DFT results

Calculations on AgRhSr4 (space group C2/c) with r2SCAN meta-GGA yield a states at the Fermi level per eV per atom of its element (Sr 4d) of 0.54, a states at the Fermi level per eV per atom of its element (Rh 4d) of 0.24 and a states at the Fermi level per eV per atom of its element (Ag 4d) of 0.020. With r2SCAN meta-GGA, we obtain for Mg7SrZn5 (space group Imm2) a states at the Fermi level per eV per atom of its element (Sr 4d) of 0.92 and a states at the Fermi level per eV per atom of its element (Zn 3d) of 0.005. With r2SCAN meta-GGA, we obtain for AlMg4Sn (space group P4/mmm) a states at the Fermi level per eV per atom of its element (Al 3p) of 1.16, a states at the Fermi level per eV per atom of its element (Sn 5s) of 0.012 and a states at the Fermi level per eV per atom of its element (Sn 5p) of 0.52. Calculations on Rb4NpSe5 (space group I4) with r2SCAN+rVV10 yield a states at the Fermi level per eV per atom of its element (Np 6d) of 0.063, a states at the Fermi level per eV per atom of its element (Np 5f) of 0.50 and a states at the Fermi level per eV per atom of its element (Se 4p) of 0.98. With r2SCAN+U, we obtain for BaFe5O15Sr4 (space group P4/mmm) a states at the Fermi level per eV per atom of its element (Ba 5d) of 0.002, a states at the Fermi level per eV per atom of its element (Sr 4d) of 0.002, a states at the Fermi level per eV per atom of its element (Fe 3d) of 0.10 and a states at the Fermi level per eV per atom of its element (O 2p) of 0.15. With r2SCAN meta-GGA, we obtain for AuCuMnZn (space group F-43m) a states at the Fermi level per eV per atom of its element (Mn 3d) of 0.48, a states at the Fermi level per eV per atom of its element (Cu 3d) of 0.088, a states at the Fermi level per eV per atom of its element (Au 5d) of 0.068 and a states at the Fermi level per eV per atom of its element (Zn 3d) of 0.007. Calculations on ZrVB4 (space group P6/mmm) with r2SCAN meta-GGA yield a states at the Fermi level per eV per atom of its element (Zr 4d) of 0.34, a states at the Fermi level per eV per atom of its element (V 3d) of 1.10 and a states at the Fermi level per eV per atom of its element (B 2p) of 0.081. With r2SCAN meta-GGA, we obtain for AsS2Sc6Te3 (space group C2/m) a states at the Fermi level per eV per atom of its element (Sc 3d) of 0.76, a states at the Fermi level per eV per atom of its element (As 4s) of 0.004, a states at the Fermi level per eV per atom of its element (As 4p) of 0.048, a states at the Fermi level per eV per atom of its element (Te 5s) of 0.004, a states at the Fermi level per eV per atom of its element (Te 5p) of 0.071 and a states at the Fermi level per eV per atom of its element (S 3p) of 0.028.